Q: What does DFT-r2SCAN give for an In atom (bonded to 5 O; 3.27 Å from the defect) at an O vacancy with one H 2.8 Å away (charge -1; as H on metal; the missing O was bonded to 3 In; the metals nearest to the vacant site are In at 1.4 Å, Zn at 2.0 Å, Zn at 2.4 Å, In at 2.5 Å and Zn at 3.2 Å) in amorphous indium zinc oxide with an atomic In:Zn ratio of 2:1 (remark: such values missed their lab check, which had only other elements; a learned potential made the glass; the structure isn't a minimum in HSE06; it may ionize in a larger cell; metals trap two of the electrons, and in HSE06 such forms are almost never as stable as charge +1; the sign means little, as η is near 1)?
A: The quadrupole coupling constant C_Q of ¹¹⁵In is 185 MHz and the asymmetry η_Q of the quadrupole coupling tensor is 1.